Calculated properties

Calculations on tetragonal CaAu2In2 (I4/mmm) with r2SCAN+D3(BJ)-ATM yield a density of electronic states g(E) within roughly 0.2 eV on either side of the Fermi level of 0.453 states/eV per atom.
Calculations on VPd3 (P63/mmc) with HISS (remark: doubtful: the cells may be in different spin or electronic states, so their differences needn't come from the stated change) yield a density of electronic states g(E) within roughly 0.2 eV on either side of the Fermi level of 0.437 states/eV per atom, a spin polarization near EF of 40.16 % and a largest local spin magnetic moment μ_spin of 2.362 μB.
Calculations on the (110) monoclinic Ni3In4 surface (C2/m) (11.6 Å film) with r²SCAN yield a density of electronic states g(E) within roughly 0.2 eV on either side of the Fermi level of 0.579 states/eV per atom.
Calculations on the (110) surface of CoNiZn2 (Fm-3m) (4.0 Å film) with GGA-PBEsol yield a density of electronic states g(E) within roughly 0.2 eV on either side of the Fermi level of 1.270 states/eV per atom, a spin polarization near EF of -67.78 % and a largest local spin magnetic moment μ_spin of 1.027 μB.
With BEEF-vdW, we obtain for a slab cut parallel to the (100) plane of YPd2Ga (about 7 Å thick) a density of electronic states g(E) within roughly 0.2 eV on either side of the Fermi level of 0.635 states/eV per atom.
Calculations on the (11-20) hexagonal TaNbInC surface (P-6m2) (6.3 Å film) with HSE yield a density of electronic states g(E) within roughly 0.2 eV on either side of the Fermi level of 0.395 states/eV per atom.
With GGA-PBEsol, we obtain for tetragonal SrMnPdAs2 (I-4m2) a density of electronic states g(E) within roughly 0.2 eV on either side of the Fermi level of 0.547 states/eV per atom, a spin polarization near EF of 12.30 %, a polycrystalline shear modulus in the Voigt-Reuss-Hill approximation of 28.48 GPa, a Young's modulus (Voigt–Reuss–Hill average) of 74.65 GPa, a C11 of 134.5 GPa and a C12 of 38.40 GPa.
Calculations on the (100) surface of CoPt3Ni2 (C2/m) (12.9 Å film) with rev-vdW-DF2 yield a density of electronic states g(E) within roughly 0.2 eV on either side of the Fermi level of 1.430 states/eV per atom, a spin polarization near EF of -62.02 % and a largest local spin magnetic moment μ_spin of 1.928 μB.
Calculations on the (110) surface of ZrRhCuIn (F-43m) (9.1 Å film) with WC yield a density of electronic states g(E) within roughly 0.2 eV on either side of the Fermi level of 0.717 states/eV per atom.
With HSE, we obtain for the (010) orthorhombic Sc5BiTe4 surface (Immm) (5.8 Å film) a density of electronic states g(E) within roughly 0.2 eV on either side of the Fermi level of 0.641 states/eV per atom.
With GGA-PBEsol, we obtain for the (100) orthorhombic Ag2GeTe3 surface (Imm2) (8.9 Å film) a density of electronic states g(E) within roughly 0.2 eV on either side of the Fermi level of 0.120 states/eV per atom.
Calculations on the (100) tetragonal TaNbPd surface (P4/nmm) (8.2 Å film) with WC yield a density of electronic states g(E) within roughly 0.2 eV on either side of the Fermi level of 0.933 states/eV per atom.
Calculations on cubic ScHfZn2 (Fm-3m) with HISS yield a density of electronic states g(E) within roughly 0.2 eV on either side of the Fermi level of 0.530 states/eV per atom and a mean carrier speed at the Fermi energy of 3.999 10⁵ m/s.
With BEEF-vdW, we obtain for the (010) monoclinic CaLa2Ni4Ga2 surface (C2/m) (8.3 Å film) a density of electronic states g(E) within roughly 0.2 eV on either side of the Fermi level of 0.865 states/eV per atom.
Calculations on the (001) monoclinic Y2Zr2N3 surface (C2/m) (5.5 Å film) with LDA (VWN) yield a density of electronic states g(E) within roughly 0.2 eV on either side of the Fermi level of 1.006 states/eV per atom.
With HSE12s, we obtain for the (10-10) surface of WCoGe (P-62m) (15.6 Å film) (remark: doubtful: the cells may be in different spin or electronic states, so their differences needn't come from the stated change) a density of electronic states g(E) within roughly 0.2 eV on either side of the Fermi level of 0.403 states/eV per atom, a spin polarization near EF of 9.23 % and a largest local spin magnetic moment μ_spin of 2.179 μB.
With r2SCAN+SOC, we obtain for the (110) tetragonal Ru2IrSi3 surface (P4/mmm) (10.4 Å film) a density of electronic states g(E) within roughly 0.2 eV on either side of the Fermi level of 0.284 states/eV per atom.
Calculations on the (100) tetragonal SrPd2Ge2 surface (I4/mmm) (6.6 Å film) with GGA-PBEsol yield a density of electronic states g(E) within roughly 0.2 eV on either side of the Fermi level of 0.541 states/eV per atom.
Calculations on the (100) tetragonal Cu3SbTe4 surface (I-42m) (6.0 Å film) with DFT-LDA yield a density of electronic states g(E) within roughly 0.2 eV on either side of the Fermi level of 0.533 states/eV per atom.
Calculations on the (110) monoclinic Ir2CoGe4 surface (C2/m) (9.8 Å film) with GGA-PBEsol yield a density of electronic states g(E) within roughly 0.2 eV on either side of the Fermi level of 0.622 states/eV per atom.
With DFT-LDA, we obtain for the (110) tetragonal La2H5 surface (I41/amd) (5.8 Å film) a density of electronic states g(E) within roughly 0.2 eV on either side of the Fermi level of 0.346 states/eV per atom.
Calculations on the (110) surface of Y3Sc7 (C2/m) (9.0 Å film) with HISS yield a density of electronic states g(E) within roughly 0.2 eV on either side of the Fermi level of 1.329 states/eV per atom.
Calculations on the (11-20) hexagonal MgIn2As2 surface (P63/mmc) (8.1 Å film) with DFT-LDA (remark: doubtful) yield a density of electronic states g(E) within roughly 0.2 eV on either side of the Fermi level of 0.084 states/eV per atom.
With GGA-PBEsol, we obtain for the (001) surface of Sr3MgIn (Cmcm) (11.5 Å film) a density of electronic states g(E) within roughly 0.2 eV on either side of the Fermi level of 0.764 states/eV per atom.
With GGA-PBEsol, we obtain for a slab cut parallel to the (10-11) plane of Ta5Nb2Ni6 (about 8 Å thick (on the ordered crystal's own axes), with Ti for the outermost Nb) a density of electronic states g(E) within roughly 0.2 eV on either side of the Fermi level of 1.226 states/eV per atom, a spin polarization near EF of 0.85 % and a largest local spin magnetic moment μ_spin of 0.376 μB.
With GGA-PBEsol, we obtain for the (001) surface of Ti5NbAl6 (Immm) (17.8 Å film) a density of electronic states g(E) within roughly 0.2 eV on either side of the Fermi level of 0.818 states/eV per atom.
Calculations on the (001) monoclinic Ti2NbPd8 surface (C2/m) (12.0 Å film) with r²SCAN yield a density of electronic states g(E) within roughly 0.2 eV on either side of the Fermi level of 0.576 states/eV per atom.
With EV93, we obtain for orthorhombic TiTaMo4 (Cmmm) a density of electronic states g(E) within roughly 0.2 eV on either side of the Fermi level of 0.590 states/eV per atom.
With r2SCAN+SOC, we obtain for rhombohedral ordered Hf1.5Zr0.5CN (R3m) a density of electronic states g(E) within roughly 0.2 eV on either side of the Fermi level of 0.222 states/eV per atom.
Calculations on the (101) bct Sn surface (I4/mmm) (7.7 Å film) with MVS (remark: doubtful) yield a density of electronic states g(E) within roughly 0.2 eV on either side of the Fermi level of 0.389 states/eV per atom.
With PBEsol+SOC, we obtain for the (101) surface of Pd5Ni (P4/mmm) (5.3 Å film) a density of electronic states g(E) within roughly 0.2 eV on either side of the Fermi level of 1.953 states/eV per atom, a largest local spin magnetic moment μ_spin of 0.954 μB and a maximum magnitude of the site-projected orbital moment of 0.093 μB.
With r²SCAN, we obtain for the (100) tetragonal Ti2Pt2In surface (P4/mbm) (7.4 Å film) a density of electronic states g(E) within roughly 0.2 eV on either side of the Fermi level of 0.889 states/eV per atom.